Simulation summary

crystal, space group, case, functional, DOS near EF (about ±0.4 eV) [states/eV per atom]
BNi2Rh4Ti2, I4/mmm, "Hf on the Ti site (Hf_Ti), 1 in 8", vdW-DF3-opt1, 0.559